At the PBEsol ΔSCF on r2SCAN+rVV10 geometries level, a Si atom (bonded to 3 H and N) of intact adsorbed SiH3(NiPr2) on O-covered Mo(110) (0.50 ML, threefold sites, 2×1) (adsorbate coverage of 0.89 per nm²) (remark: its lab check passed, but had no case like this; at best metastable, as a reacted form is lower) shows a core-level Si 2p3/2 binding energy (from the Fermi level, calibrated to one measured line) of 100.60 eV.
At the transition-state theory on optB88-vdW//r2SCAN+rVV10 level, the reaction Hthd → thd* + H* (by O-H scission, with the H going to the surface's N; Hthd = 2,2,6,6-tetramethyl-3,5-heptanedione (enol)) on bare TiN(100) surface (surface cell area 1.78 nm², p = 10 Pa) (remark: r2SCAN+rVV10 missed its lab check on sticking probabilities; a structure isn't fully relaxed; the path was followed in a higher electronic state) shows a Arrhenius activation energy of the reaction from the adsorbed state (250 °C) of 0.86 eV, a log10 of the rate constant of the reaction from the adsorbed state in s⁻¹ (250 °C) of 6.1, a log10 of the reverse rate constant in s⁻¹ (250 °C) of 7.1 and a log10 of the forward rate per site in s⁻¹, ignoring the reverse reaction (250 °C) of 4.2.
According to dielectric-dependent range-separated hybrid r2SCAN, In on W's site in free-standing monolayer 2H-WSe2 has a most stable charge with Fermi level in mid gap of 0.00 e, a highest stable charge of 1 e and a lowest stable charge of -2 e.
According to PBEsol on HSE06+D3(BJ) geometries, the model's 5 O atoms bonded to two Hf and one H in the amorphous HfO2 in a stack of 1L WS$_2$ covered by amorphous HfO$_2$ (remark: atoms' shifts narrowly missed their lab check; one small model of the interface) has a mean initial-state O 1s binding-energy shift (relative to the mean line inside the amorphous HfO2) of 0.61 eV, a lowest initial-state O 1s binding-energy shift (relative to the mean line inside the amorphous HfO2) of 0.40 eV and a highest initial-state O 1s binding-energy shift (relative to the mean line inside the amorphous HfO2) of 0.79 eV.